DFT results

| Formula | System | Theory | Remark | Result |
|---|---|---|---|---|
| two H at a single O vacancy site in amorphous Ga Zn oxide with Ga and Zn in the atomic ratio 2:1 | mean value over the sites | HSE06 (relaxed in HSE06) + transition-state theory with r2SCAN prefactors | a learned potential made the glass; not checked against measurements | log10 of the hop rate (s⁻¹) for the lowest-barrier H jump between metal atoms, charge state 0, 100 °C 1.9 |
| Cl_i in amorphous Ga2O3 | mean value over the sites | r2SCAN + transition-state theory | a learned potential made the glass; not checked against measurements; a lower hop is often missed; one hop doesn't show how mobile it is | log10 of the lowest-barrier hop rate per second, charge -1, Cl moving to another site, at 100 °C -10.9; log10 of the lowest-barrier hop rate per second, charge -1, Cl moving to another site, at 250 °C -4.1; log10 of the lowest-barrier hop rate per second, charge -1, Cl moving to another site, at 400 °C -0.3 |
| O interstitial in low-density amorphous InGaZnO4 (5.24 g/cm³) | mean value over the sites | HSE06 + transition-state theory with r2SCAN prefactors | a learned potential made the glass; not checked against measurements; it may sooner change its charge at some sites; a lower hop is often missed | log10(rate/s⁻¹) of the lowest-barrier onward hop of the spare oxide ion, q = -2, T = 100 °C 0.6; log10(rate/s⁻¹) of the lowest-barrier onward hop of the spare oxide ion, q = -2, T = 250 °C 4.0; log10(rate/s⁻¹) of the lowest-barrier onward hop of the spare oxide ion, q = -2, T = 400 °C 5.9 |
| N2 interstitial in amorphous Ga-Zn oxide with a cation ratio of Ga:Zn = 1:5 | mean over sites next to voids | HSE06 (relaxed in HSE06) + transition-state theory with r2SCAN prefactors | a learned potential made the glass; not checked against measurements; a lower hop is often missed; one hop doesn't show how mobile it is | decimal logarithm of the lowest-barrier N2 hopping rate per second at 100 °C, charge 0 -7.6; decimal logarithm of the lowest-barrier N2 hopping rate per second at 250 °C, charge 0 -1.7; decimal logarithm of the lowest-barrier N2 hopping rate per second at 400 °C, charge 0 1.5 |
| H_i in a-In-Sn-Zn-O (In:Sn:Zn = 4:1:1) | mean value over the sites | HISS + transition-state theory with r2SCAN prefactors | a learned potential made the glass; not checked against measurements; leaves out hops that are too fast for the theory, which lowers the mean | log10 k_hop(400 °C) in s⁻¹, minimum-Ea H⁺ transfer to a neighbouring O, defect charge +1 8.7 |
| Cl_i in a-In-Ga-Zn-O (In:Ga:Zn = 1:1:4) | mean value over the sites | HSE06 + transition-state theory with r2SCAN prefactors | a learned potential made the glass; not checked against measurements; a lower hop is often missed; one hop doesn't show how mobile it is | log10 of the lowest-barrier hop rate per second, charge -1, Cl moving to another site, at 100 °C -8.7; log10 of the lowest-barrier hop rate per second, charge -1, Cl moving to another site, at 250 °C -2.7; log10 of the lowest-barrier hop rate per second, charge -1, Cl moving to another site, at 400 °C 0.6 |
| missing oxygen atom in amorphous In-Ga-Mg oxide with In, Ga and Mg in the atomic ratio 1:1:1 | mean value over the sites | r2SCAN + transition-state theory | a learned potential made the glass; not checked against measurements | log10(k/s⁻¹) for the lowest-barrier vacancy jump at 100 °C, q = +2 4.7; log10(k/s⁻¹) for the lowest-barrier vacancy jump at 250 °C, q = +2 7.0; log10(k/s⁻¹) for the lowest-barrier vacancy jump at 400 °C, q = +2 8.4 |
| H_i in a-In-Si-O (In:Si = 5:1) | mean value over the sites | HSE06 + transition-state theory with r2SCAN prefactors | a learned potential made the glass; not checked against measurements | log10 k_hop(100 °C) in s⁻¹, minimum-Ea H⁺ transfer to a neighbouring O, defect charge +1 4.7; log10 k_hop(250 °C) in s⁻¹, minimum-Ea H⁺ transfer to a neighbouring O, defect charge +1 7.1; log10 k_hop(400 °C) in s⁻¹, minimum-Ea H⁺ transfer to a neighbouring O, defect charge +1 8.5 |
| interstitial H in amorphous In2O3 (in cells of 150 atoms) | mean value over the sites | r2SCAN + transition-state theory | a learned potential made the glass; not checked against measurements | log10 k_hop(100 °C) in s⁻¹, minimum-Ea H⁺ transfer to a neighbouring O, defect charge +1 4.1; log10 k_hop(250 °C) in s⁻¹, minimum-Ea H⁺ transfer to a neighbouring O, defect charge +1 6.6; log10 k_hop(400 °C) in s⁻¹, minimum-Ea H⁺ transfer to a neighbouring O, defect charge +1 8.0 |
| interstitial Cl in amorphous In-Ga-Zn oxide (In:Ga:Zn = 3:1:1) | mean over sites | HSE06 (relaxed in HSE06) + transition-state theory with r2SCAN prefactors | a learned potential made the glass; not checked against measurements; a lower hop is often missed; one hop doesn't show how mobile it is | log10 of the lowest-barrier hop rate per second, charge -1, Cl moving to another site, at 100 °C -0.8; log10 of the lowest-barrier hop rate per second, charge -1, Cl moving to another site, at 250 °C 3.1; log10 of the lowest-barrier hop rate per second, charge -1, Cl moving to another site, at 400 °C 5.2 |
| H_i in a-In-Sn-Zn-O (In:Sn:Zn = 3:1:2) | mean value over the sites | HSE06 + transition-state theory with r2SCAN prefactors | a learned potential made the glass; not checked against measurements; only 5 of 18 sites gave a value; in r2SCAN it would probably ionise first at some sites; a larger cell would probably lower r2SCAN's barrier at most sites | log10(k/s⁻¹) for the lowest-barrier M–H → hydroxyl conversion at 100 °C, q = -1 4.5; log10(k/s⁻¹) for the lowest-barrier M–H → hydroxyl conversion at 250 °C, q = -1 6.9; log10(k/s⁻¹) for the lowest-barrier M–H → hydroxyl conversion at 400 °C, q = -1 8.3 |